Calculated properties

GGA-PBEsol gives the neutral point defect V_As (next to 3 Ga and 1 In) in In2Ga3As3Sb2 (space group Cm) (30-atom supercell, referenced to the pure elements) (remark: doubtful) a formation energy of 2.42 eV.
GGA-PBEsol predicts that the neutral point defect Fe_Pd in PdFeCl4 (space group I-4) (24-atom supercell, referenced to the pure elements) has a formation energy of 0.37 eV.
r²SCAN gives the neutral point defect V_Ir in BaIr (space group R-3m) (barium-rich, 28 atoms/cell) (remark: doubtful) a formation energy of 0.76 eV.
WC gives the neutral point defect V_Rh (5-fold site) in La2Rh3AlSi4 (space group P-4m2) (30-atom supercell, referenced to the pure elements) (remark: doubtful: it includes the strain energy of another functional's geometry) a formation energy of 2.34 eV.
LDA predicts that the neutral point defect V_Y in a sheet of YI3 (iodine-rich, 32 atoms/cell) (remark: doubtful: it includes the strain energy of another functional's geometry) has a formation energy of 0.12 eV.
HSE06 gives the neutral point defect V_Mo in MgZnMo2N4 (space group P-3m1) (32-atom supercell, referenced to the pure elements) (remark: doubtful: it includes the strain energy of another functional's geometry) a formation energy of 7.57 eV.
r²SCAN gives the neutral point defect V_P (6-fold site) in Cs3RbAu2P2 (space group Pm) (32-atom supercell, referenced to the pure elements) a formation energy of 2.91 eV.
MS1 gives a neutral Cu-on-In antisite in Heusler TiCu2In (space group Fm-3m) (32-atom cell, from the pure elements) (remark: doubtful: it includes the strain energy of another functional's geometry) a formation energy of 0.32 eV.
GGA-PBEsol gives a neutral Nb vacancy (next to 10 Nb and 4 Ti) in TiNb2Mo3 (space group Cmm2) (24-atom cell, from the pure elements) a formation energy of 2.83 eV.
HSE06 predicts that a neutral Zn interstitial in Cd2Zn4S3Se3 (space group P3m1) (48-atom cell, from the pure elements) (remark: doubtful: it includes the strain energy of another functional's geometry) has a formation energy of 2.68 eV.
PET-OMat-S (machine-learned potential) predicts that the neutral point defect V_Si in CoPdSi (space group P4/nmm) (24-atom supercell, referenced to the pure elements) has a formation energy of 3.17 eV.
MACE-MPA-0 (machine-learned potential) gives the neutral point defect Ir_Co (site 2 of 5) in IrCo14Ni (space group P4/mmm) (32-atom supercell, referenced to the pure elements) a formation energy of 0.25 eV.
r²SCAN gives the neutral point defect Ti_Al in TiWMoAl (space group F-43m) (32-atom supercell, referenced to the pure elements) a formation energy of -0.37 eV.
r²SCAN predicts that the neutral point defect V_Na in RbNa2Cu3P2 (space group R-3m) (32-atom supercell, referenced to the pure elements) has a formation energy of 1.67 eV.
r²SCAN gives the neutral point defect V_Zr in ZrNiInSe3 (space group Cmcm) (36-atom supercell, referenced to the pure elements) a formation energy of 4.61 eV.
r2SCAN+D3(BJ) predicts that the neutral point defect V_Br in Li2HfBr6 (space group P-31m) (27-atom supercell, referenced to the pure elements) (remark: doubtful: it includes the strain energy of another functional's geometry) has a formation energy of 4.22 eV.
LDA predicts that the neutral point defect V_C in CaC6 (space group P6_3/mmc) (calcium-rich, 42 atoms/cell) (remark: doubtful: it includes the strain energy of another functional's geometry) has a formation energy of 4.23 eV.
GGA-PBEsol gives the neutral point defect V_S (site 5 of 8) in BeCdZn2S4 (space group Cm) (32-atom supercell, referenced to the pure elements) a formation energy of 2.52 eV.
r²SCAN predicts that the neutral point defect Sb_In (site 5 of 6) in In6AlAs2Sb5 (space group Cm) (42-atom supercell, referenced to the pure elements) has a formation energy of 1.73 eV.
MS-PBEl predicts that the neutral point defect S_i in KAgCdS2 (space group P2/c) (30-atom supercell, referenced to the pure elements) (remark: doubtful: it includes the strain energy of another functional's geometry) has a formation energy of 0.75 eV.
rVV10 predicts that the neutral point defect Pd_Au in PdAuO2 (space group P6_3/mmc) (32-atom supercell, referenced to the pure elements) has a formation energy of -0.29 eV.
r2SCAN+D3(BJ)-ATM predicts that the neutral point defect V_N (site 3 of 4) in Ga3Al3N4P2 (space group P3m1) (36-atom supercell, referenced to the pure elements) has a formation energy of 4.34 eV.
GGA-PBEsol predicts that the neutral point defect C_i in Zr2Nb2C3 (space group R3m) (28-atom supercell, referenced to the pure elements) has a formation energy of -2.18 eV.
GGA-PBEsol gives the neutral point defect V_Ir in Y2Ir3Rh (space group R-3m) (24-atom supercell, referenced to the pure elements) a formation energy of 2.47 eV.
LDA predicts that a neutral S vacancy (3-fold site) in Bi4As2S3 (space group P-3m1) (36-atom cell, from the pure elements) (remark: doubtful: it includes the strain energy of another functional's geometry) has a formation energy of 1.56 eV.
HSE06 gives the neutral point defect Ga_Ge in La3Ga3Ge (space group Imm2) (35-atom supercell, referenced to the pure elements) (remark: doubtful: it includes the strain energy of another functional's geometry) a formation energy of 0.36 eV.
r2SCAN+rVV10 gives the neutral point defect V_Pb in CsPbIrH6 (space group P3m1) (72-atom supercell, referenced to the pure elements) a formation energy of 2.18 eV.
GGA-PBEsol predicts that a neutral Ag vacancy in Au2Ag (space group I41/amd) (24-atom cell, Au-rich) has a formation energy of 0.68 eV.
PET-MAD-S 1.6 (machine-learned potential) predicts that a neutral Sb vacancy (next to 2 Al and 4 Ga) in GaAlAsSb (space group Pmm2) (24-atom cell, from the pure elements) has a formation energy of 0.70 eV.
GGA-PBEsol predicts that a neutral Rh vacancy in RhF3 (space group Fd-3m) (32-atom cell, F-rich) has a formation energy of -2.70 eV.
N12 predicts that the neutral point defect Rh_Y (next to 3 Mg, 12 Rh and 1 Y) in MgY3Rh8 (space group Cm) (36-atom supercell, referenced to the pure elements) (remark: doubtful: it includes the strain energy of another functional's geometry) has a formation energy of 3.22 eV.
HSE06 gives the neutral point defect V_Ba in Ba2H3I (space group P-3m1) (24-atom supercell, referenced to the pure elements) a formation energy of 3.55 eV.